Computed values

Calculations on the point defect Ir_Ge in Ge4SeS3 (P-1) (ordered alloy, Wyckoff 2i, site coordination 2 S + 1 Se, d_avg = 2.48 Å) with r2SCAN+rVV10 with HSE06 band edges (remark: spin-orbit coupling matters here, and is left out; less sure for a partly filled d or f shell; a charge may not be stable) yield a (2-/3-) thermodynamic transition level above the valence band edge of 1.21 eV and a (2-/3-) thermodynamic transition level below the conduction band edge of 0.41 eV. With rev-vdW-DF2//r2SCAN+rVV10, we obtain for the reaction Sn-O-H* + SiH(NMe2)3 → Sn-O-SiH(NMe2)2* + HNMe2 (next cycle's ligand exchange; following O-H* + SnCl4 → O-SnCl3* + HCl and then O-SnCl3* + H2O → O-SnCl2(OH)* + HCl and then O-SnCl2(OH)* + H2O → O-SnCl(OH)2* + HCl and then O-SnCl(OH)2* + H2O → O-Sn(OH)3* + HCl; the grafted Sn is bonded to one O and one OH of the surface) on SiO2(101) (α-cristobalite, 4.9 single silanols/nm²) (1.63 nm² surface cell) (remark: not checked against measurements; includes a rearrangement of the surface; the starting surface has a lower form) a reactant adsorption energy (negative if bound) of -1.03 eV. With HSE06 on r2SCAN geometries, we obtain for an O atom (bonded to 3 Ga; 3.05 Å from the defect) at interstitial H (charge +1; as a hydroxyl; nearest metals Ga at 2.4 Å, Ga at 2.6 Å, Zn at 2.6 Å, Ga at 2.6 Å and Zn at 3.2 Å) in amorphous Ga-Zn oxide (Ga:Zn = 2:1) (remark: such values missed their lab check; a learned potential made the glass) a ¹⁷O quadrupole coupling C_Q (eQV_zz/h) of 4.45 MHz. With r²SCAN, we obtain for the V_Ti–S complex in titanium monosilicide (TiSi) (Pnma) (S (1 Si, 4 Ti neighbours), host Si moved off lattice sites, vacancy formation included, S vs. H2S minus released H2, Ti vs. elemental Ti) (remark: not checked against measurements) an E_sol (no ZPE) of 3.62 eV and a ZPE-corrected solution energy of 3.54 eV. Calculations on H_i near the amorphous-SiO2/β-Ga2O3(-201) heterointerface (5.9 Å from interface 2 in a-SiO2, bonded to 1 O for q = +1 and to 1 Si for q = -1) with HSE06 (remark: one site in one model; its depth differs with its charge) yield a net magnetic moment (spin only) in charge state +1 of 0.00 μ_B, a shortest bond distance from the H atom, to a neighbouring O, charge state +1 of 1.034 Å and a partial charge of the hydrogen atom from intrinsic atomic orbitals, charge state +1 of 0.40 e. Calculations on the screw-oriented perfect dislocation in indium(III) phosphide (InP) (F-43m) (Burgers vector 1/2⟨110⟩, line along ⟨110⟩, core structure: shuffle set, in the middle of a six-membered ring, dipole array with cores 20 Å apart) with HSE06 on r2SCAN geometries (remark: the same calculation in r2SCAN missed its lab check; the lowest core is split in two, so its energy depends on the cell) yield an E_core − E_core(lowest structure in r2SCAN) of 0.038 eV/Å. With DD-PBE0 on HSE06 geometries, we obtain for the (Al_La + F_O) complex in hexagonal lanthana (defect charge 0, S = 1/2, O position (6 × La, d_avg = 2.73 Å), ~C1 point symmetry) (remark: the cell is far too small for this state) a net unpaired spin on all aluminum atoms combined of 0.00 electrons, a net unpaired spin on all fluorine atoms combined of 0.00 electrons, a net unpaired spin on all lanthanum atoms combined of 0.54 electrons and a net unpaired spin on all oxygen atoms combined of 0.45 electrons. With r2SCAN on HSE06 geometries, we obtain for the point defect Nb_Ga in monoclinic gallium(III) oxide (charge +1, spin 1/2, on the Ga site with 6 O at a mean 2.00 Å, about Cs symmetry, nucleus: Ga with 4 O at 1.82 to 1.85 Å, 3.35 Å from the atom with the most spin, mean of 2 alike) (remark: the isotropic part lacks core polarization; in a test radical the isotropic part was over 25% off the all-electron value) an A_iso(⁶⁹Ga) of 77.7 MHz and a b(⁶⁹Ga) (axial hf term, A∥ = a + 2b) of 2.42 MHz. With HSE06, we obtain for a potassium atom occupying a zinc lattice site in B4 ZnO (charge 0, spin 1/2, about Cs symmetry, nucleus: Zn with 4 O at 1.95 to 1.98 Å, 4.67 Å from the atom with the most spin, mean of 2 alike) (remark: the isotropic part lacks core polarization) an a_iso(⁶⁷Zn) of -2.25 MHz and a b(⁶⁷Zn) (hyperfine convention A∥ = a + 2b) of 0.50 MHz. With r2SCAN-D4/SMD//B3LYP-D4, we obtain for the reaction of HCl with Y(OH)F(H2O)–OY(OH)2(H2O) (model compound for Y2O3) that cleaves the Y–O linkage in aqueous solution (explicit solvation by 3 further H2O, 1 mol/L etchant with its constituents already together, a pathway other than the lowest identified, initiated by coordination of the new group to the metal) (remark: this method missed its lab check; the metal has fewer neighbors than in many solids, so may react far more easily than its film; the metal may hold too few waters; ωB97M-V's barriers on metals are below measured ones; forms with a further bridge, which can be much lower, were left out) a Gibbs energy of activation at 25 °C taken as the largest increase from the reactants or any preceding minimum of 53.6 kJ/mol. With optB88-vdW//rev-vdW-DF2, we obtain for elimination of the cyclopentadienyl ligand from surface-bound Al(N(CH3)2)2(cyclopentadienyl), leaving Al(N(CH3)2)2* and cyclopentadienyl* on the Al-terminated (100) face of NiAl (remark: this method puts whole depositions too far uphill; an adsorbate's ring lies on the surface, and has nearly left its metal) an energy of reaction with all species adsorbed separately of -0.30 eV. With PBEsol on HSE06 geometries, we obtain for the (F_N + Li_Ga) complex in gallium(III) nitride (GaN) (charge +1, spin 1/2, about Cs symmetry, nucleus: Ga with 4 N at 1.94 to 1.95 Å, 4.39 Å from the atom with the most spin, mean of 2 alike) a nuclear quadrupole coupling constant (NQCC) of gallium-69 of 2.04 MHz and a spin density integrated over the atom's Voronoi cell of 0.001 electrons. With ωB97X-D3(BJ), we obtain for gaseous Ti(CH3)(NH2)2Cl a molecular dipole moment of 3.06 D. Calculations on a Ga vacancy near the interface of pseudomorphic Al0.5Ga0.5N on GaN(0001) (1.6 Å into the GaN from interface 2, the N face, (000-1), of GaN against Al0.5Ga0.5N, at a site bonded to 4 N, Fermi level at the VBM of GaN, against α-Ga) with HISS (remark: one site in one model; the defect moves or rebonds away from this site; not converged with the cell's size; a hybrid's energy for a metal is a doubtful reference; not checked against measurements) yield a formation energy of the +3 charge state of 4.95 eV. Calculations on an O atom (bonded to 1 In and 2 Ga; 2.82 Å from the defect) at interstitial H (charge +1; as a hydroxyl; nearest metals Ga at 2.3 Å, Ga at 2.4 Å, Ga at 2.7 Å, Ga at 2.8 Å and In at 2.9 Å) in a-In-Ga-O (cation ratio In:Ga = 1:1) with r²SCAN (remark: not checked against measurements; a learned potential made the glass; without the cell's charged background, about 0.2 eV higher per unit of positive charge; with the core hole its sign may differ) yield an O 1s binding energy shift in the initial-state approximation, relative to the O mean in the pristine film of 0.67 eV and a change in the atom's initial-state O 1s binding energy on introducing the defect of 0.23 eV. With DD-PBE0 on HSE06 geometries, we obtain for the (Al_Hf + Si_Hf) complex in hafnia (HfO2) (Pca21) (charge 0, spin 1/2, about C1 symmetry, nucleus: Al with 5 O at 1.86 to 1.95 Å, part of the defect, 1.95 Å from the atom with the most spin) (remark: a lower, rearranged state exists; the electron may be partly the host's own) an e²qQ/h of ²⁷Al of -4.43 MHz and a spin density integrated over the atom's Voronoi cell of -0.009 electrons. With HSE06, we obtain for V_O in amorphous In-Si-O (In:Si = 5:1 at. ratio) (mean over 12 sampled sites, local environment of O: 2 In + 1 Si) (remark: a learned potential made the glass; probably too shallow; leaves out levels buried in the valence band; some of its traps are shallow in r2SCAN, and may ionise in a larger cell) an occupied defect Kohn–Sham eigenvalue relative to the CBM, charge 0 of -1.46 eV. Calculations on the vapor-phase exchange reaction [Nb(N(CH3)2)5] + BH3 → [NbH(N(CH3)2)4] + BH2N(CH3)2 with r2SCAN-D4//ωB97X-D3(BJ) (remark: not checked against measurements) yield a ΔH_rxn at 298 K of -103.4 kJ/mol. With LDA, we obtain for polar orthorhombic (Pca21) HfO2 with Y on 12.5% of the cation sites and compensating vacancies on 3.12% of the O sites ((001) film at +2% biaxial strain, one quasi-random Hf28Y4O62 cell) (remark: not checked against measurements) an a-axis length of 5.291 Å, a unit-cell parameter b of 5.117 Å and a cell length c of 4.996 Å. With rev-vdW-DF2, we obtain for an ordered monolayer of the carboxylic acid C12H25NO2 (R-COOH → RCOO* + H*, R = 11-aminoundecyl, H* on a surface anion) on uncovered (110) surface of SnO2 with the rutile structure (3.11 × 10¹⁴ molecules/cm², 2 per cell) (remark: sensitive to the slab's thickness) a n(gauche) for the tail bonds of 0 per cell, a mean molecule–substrate bond count of 1.5 per molecule and an average O–Sn bond length (molecule–surface) of 2.17 Å. Calculations on Sn on Ga's site near the interface of amorphous SiO2 on amorphous InGaZnO4 (model 2) (a-InGaZnO4 side, 3.9 Å from interface 1, site with 4 O nearest neighbors) with TASK (remark: one site in one model; shallow levels aren't counted) yield a stable charge state across the a-InGaZnO4 band gap of 1 e. Calculations on cubic (zinc blende) Zn0.67Mg0.33O with 8.33 cation% substitutional Li and compensating O vacancies (4.17% of O sites) (unstressed, disorder represented by a single Zn28Mg16Li4O46 quasirandom cell) with LDA (remark: not checked against measurements) yield a relative energy (wurtzite phase = 0) of 32.7 meV per formula unit. Calculations on the H-loss step CH3CCHCCH2* → CH3CCHCCH* + H* on the ScSi(010) slab (Sc/Si-terminated, bulk cell edges c < a < b) with RPBE//rev-vdW-DF2 yield a forward barrier E_a,fwd, referenced to the adsorbed reactant of 0.79 eV. Calculations on the gas-phase ion-pair formation e⁻ + Hf(NMe2)3(NSi2H6) → Hf(NMe2)2(NSi2H6)⁺ (rearranged) + NMe2⁻ + e⁻ with r2SCAN-D4//ωB97X-D3(BJ) (remark: not checked against measurements) yield a thermodynamic energy threshold E_thr at 0 K of 8.51 eV. With PBEsol at r2SCAN's lattice, we obtain for the (N_O + H_i) complex in magnesia (MgO) (charge +1, Cs but nearly C3v symmetry, local vibrational mode: the 3rd highest of 3, a bend or wag of H across its bond to N) a harmonic frequency of 1034 cm-1. Calculations on an O atom (bonded to 1 Ga and 3 Zn; 2.84 Å from the defect) at an O vacancy (charge +2; the missing O was bonded to 2 In and 2 Zn; nearest metals In at 2.1 Å, Zn at 2.4 Å, In at 2.5 Å, Zn at 2.7 Å and Zn at 2.9 Å) in amorphous In-Ga-Zn-O (In:Ga:Zn = 5:1:3) with r²SCAN (remark: not checked against measurements; a learned potential made the glass; includes a lasting rearrangement of the glass; without the cell's charged background, about 0.2 eV higher per unit of positive charge; with the core hole its sign may differ) yield an O 1s binding energy shift in the initial-state approximation, relative to the O mean in the pristine film of -0.22 eV and a change in the atom's initial-state O 1s binding energy on introducing the defect of -0.23 eV. With r2SCAN+rVV10//rev-vdW-DF2, we obtain for AlH3(N(CH3)3) adsorbed on Al/Sc-terminated Al3Sc(111) precovered with 3.0 (Cp) per nm² (2.03 nm² surface supercell) (remark: the same calculation in rev-vdW-DF2 missed its lab check on clean surfaces; the surface itself rearranges; may include a further rebuilding of the surface) an E_ad (negative = bound) of -1.27 eV. Calculations on Zr on Ni's site next to a vacancy of Ni in Ni (Fm-3m) (in the lowest form on its migration path) with RPBE (remark: this method missed its lab check) yield a relaxation volume ΔV_rel of 4.9 Å³. Calculations on Pd on Au's site at the 1/2⟨110⟩ 60° dislocation in Au (Fm-3m) (Burgers vector 1/2⟨110⟩, line along ⟨110⟩, glide plane (111), one defect per 8.7 Å of line) with PBEsol (remark: the same calculation in r2SCAN missed its lab check in other metals; only the best place tried, as it's hardly bound or is repelled) yield a defect–dislocation interaction energy, with attraction counted as positive of 0.02 eV. Calculations on GaEt3 adsorbed on fluorinated anatase TiO2(101), with 5.2 terminal F and 5.2 bridging F per nm² (coverage 0.86 per nm², intact) with RPBE-D3//r2SCAN+rVV10 (remark: not checked against measurements; partly dissociated, with a bond stretched by over 18%; the gap nearly closes, so it's sensitive to the cell and method) yield an energy of adsorption, negative when adsorption is favorable of -0.91 eV. With HSE06 on r2SCAN+rVV10 geometries, we obtain for 2H-MoSe2:Te (P63/mmc, [Te] = 6.7×10²⁰ cm⁻³, 2.08% of Se sites) (non-SOC calculation, bulk layered phase, ordered array of charge-neutral dopants, undoped lattice constants from r2SCAN+rVV10) (remark: this method missed its lab check) a theoretical doped-minus-undoped band gap difference using the host-like band edges of -0.022 eV. Calculations on one N atom on free-standing monolayer h-BN with a single B vacancy whose 3 rim atoms are replaced by O with rev-vdW-DF2 on r2SCAN+rVV10 geometries (remark: barely checked against measurements; bonds of the sheet break open; a lower state that displaces an atom of the sheet isn't counted) yield an energy relative to ½ N2, at its deepest site of 4.30 eV and an energy relative to an adatom on the pristine sheet, at its deepest site of -0.30 eV.